{"formula": "amorphous SiO2 with 4.1 OH per 100 Å² of surface", "case": "reaction O-H* + SiPh(OMe)3 → O-SiPh(OMe)2* + MeOH (SiPh(OMe)3 = trimethoxy(phenyl)silane), 1.45 nm² supercell, gas pressure 10 Pa", "xc": "transition-state theory on HSE06-D3(BJ)//r2SCAN+rVV10", "remark": "not checked against measurements; one patch of a glass that a learned potential made; the slab has a lower form", "Arrhenius desorption energy E_des of the gaseous product, T = 250 °C [eV]": 0.38, "base-10 logarithm of the product desorption rate constant in s⁻¹ at 250 °C": 11.6}
{"formula": "a-InGaZnO4 cooled at a rate of 3 × 10¹² K/s", "case": "O atom (bonded to 2 In, 1 Ga and 1 Zn; to 2 In and 1 Ga without the defect; 2.05 Å from the defect) at an O vacancy (charge 0; the missing O was bonded to 2 In and 1 Zn; nearest metals In at 1.8 Å, In at 1.9 Å, Zn at 2.0 Å, Ga at 3.0 Å and Zn at 3.4 Å)", "xc": "DFT-r2SCAN", "remark": "such values missed their lab check; a learned potential made the glass", "¹⁷O quadrupole coupling C_Q (eQV_zz/h) [MHz]": 2.82, "asymmetry parameter of the nuclear quadrupole interaction": 0.71}
{"formula": "Si", "sg": "Fd-3m", "case": "under [111] uniaxial compressive stress", "xc": "DFT-r2SCAN", "transverse strain perpendicular to the loading direction and to [1-10] at 21% compressive strain [%]": 4.8, "transverse strain perpendicular to the loading direction and to [1-10] at 22% compressive strain [%]": 5.2}
{"formula": "monoclinic HfO2", "sg": "P21/c", "case": "Li_Hf, charge -2, spin 1/2, about C1 symmetry, nucleus: Li with 5 O at 1.93 to 2.27 Å, part of the defect, 2.18 Å from the atom with the most spin", "xc": "DD-PBE0 on HSE06 geometries", "remark": "this charge is never the stable one", "⁷Li isotropic hyperfine coupling constant [MHz]": -1.69, "anisotropic ⁷Li hyperfine constant b (A∥ = a + 2b) [MHz]": 2.13, "CQ(⁷Li) [MHz]": -0.08, "atomic spin population (Voronoi partitioning) [electrons]": -0.003}
{"formula": "the reaction RuF* → Ru* + F* on Ru(0001) precovered with 5.9 I per nm²", "case": "1.02 nm² cell", "xc": "optB88-vdW//rev-vdW-DF2", "remark": "this method puts whole depositions too far uphill", "reaction energy relative to isolated adsorbed species, without coadsorbate interactions [eV]": -0.02}